crystal, symmetry, system, method, remark, result
initially clean Ge(100)-p(2×2) with buckled dimers after adsorption of 12.5 S atoms per nm², -, "removal of one surface atom as Ge(g), 1.28 nm² cell", r²SCAN+rVV10, "not checked against measurements; a rebuilt layer, which a real surface needn't reach; an upper bound", "lowest-energy removal cost among the sites examined, any ligands taken off the surface 4.99 eV"
surface reaction Mo(NH3)P(ads) → Mo(NH3)(ads) + P(ads) on the Mo/N-terminated (001) plane of β-Mo2N, -, -, RPBE//rev-vdW-DF2, an earlier saddle may be higher; no saddle was found on the path, E_max(proposed path) − E(adsorbed reactant) 0.47 eV
TaP, I41md, "free-standing 2.05 nm diameter [100] nanowire, 70 atoms per repeat, as Ta35P35", RPBE on rescaled r²SCAN geometries, this method missed its lab check on elements' work functions; partly reconstructed from the ideal cut, work function 3.97 eV
the reaction SiI2(CH3)2* → SiI2CH3* + CH3* on Cu(111), -, -, optB88-vdW//rev-vdW-DF2, not checked against measurements, ΔE_rxn (species adsorbed separately) 1.16 eV
V_O near the a-La2O3/a-HfO2 interface, -, "5.7 Å into the amorphous La2O3 from interface 1, at a site bonded to 4 La", TASK, one site in one model; shallow levels aren't counted; the defect moves or rebonds away from this site; a nearby site is lower; a lower state of another sort isn't counted; includes a wider rearrangement of the stack; a charge that is stable in HSE06 wasn't tried in r2SCAN; a lower structure may be missing, "equilibrium trap charge state with EF at Ev of a-La2O3 2 e; q(EF = E_CBM), a-La2O3 -2 e"
bilayer of WSiGeN4 (N-Si-N-W-N-Ge-N from the bottom) in AbBcBbA CbBaBbC stacking, -, "sites lettered from the bottom, anions in capitals", HSE06-D3(BJ) on r²SCAN+rVV10 geometries, not checked against measurements, potential step (top vacuum minus bottom vacuum) -992.9 mV
amorphous GaZnO_x (Ga/Zn = 1/2), -, "Zn atom (bonded to 5 O; 3.14 Å from the defect) at interstitial H (charge -1; as H on metal; nearest metals Zn at 1.6 Å, Zn at 1.7 Å, Zn at 2.3 Å, Zn at 2.5 Å and Ga at 2.9 Å)", HSE06 on r²SCAN geometries, such values missed their lab check; a learned potential made the glass; usually not the lowest form at this charge, ⁶⁷Zn quadrupole coupling constant (C_Q) 15.0 MHz
interstitial Sc in a-SiN:H with 20 at.% H, -, "charge +1, Fermi level at mid-gap, mean over cells' lowest sites", DD-PBE0 on r²SCAN geometries, not checked against measurements; the glass is a bond-switching model; the guest binds to a flaw of the glass in some cells, formation energy with μ_Sc set to the energy of an isolated Sc atom -5.45 eV
(0001)-oriented SiC (4H polytype) with one hydrogen atom bonded to each uppermost silicon atom, -, "band of the Si-H stretch of SiH bonded to three C (4 modes per cell) at the reacting site after the step Si-H* + Hf(NMe2)4 → Si-Hf(NMe2)3* + HNMe2, 1.0 nm² cell", r²SCAN+rVV10, the product may have lower forms, intensity-weighted harmonic frequency ΣI_iω_i/ΣI_i 2148 1/cm; anharmonic vibrational frequency in the Morse approximation 2072 1/cm; harmonic frequency with H replaced by D 1543 1/cm
zirconium disilicide (ZrSi2), Cmcm, "isolated [001] wire in vacuum, 0.84 nm in diameter,, 12 atoms per repeat, as Zr4Si8", DFT (r2SCAN), "not checked against measurements; magnetic here, unlike the bulk, perhaps spuriously", "energy ΔE above the bulk crystalline phase (T = 0 K) 1.002 eV/atom; energy relative to bulk, normalised to the nominal surface area (T = 0 K) 2.00 J m-2"
amorphous GaZnO_x (Ga/Zn = 1/5), -, "Zn atom (bonded to 4 O; 3.91 Å from the defect) at an O vacancy (charge +2; the missing O was bonded to 4 Zn; nearest metals Zn at 2.1 Å, Zn at 2.6 Å, Zn at 2.7 Å, Zn at 2.8 Å and Zn at 3.4 Å)", DFT (r2SCAN), "not checked against measurements; a learned potential made the glass; without the cell's charged background, about 0.2 eV higher per unit of positive charge; with the core hole its sign may differ", initial-state ΔBE(Zn 1s) vs. the Zn mean in the defect-free film -0.04 eV; change in the atom's initial-state Zn 1s binding energy on introducing the defect 0.07 eV
single Au adatom at a close-packed step of V(110), -, -, DFT (PBEsol), the same calculation in r2SCAN+rVV10 missed its lab check on metal adatoms, "Ead at the lower side of the step edge (isolated-atom reference, negative = stable) -4.859 eV"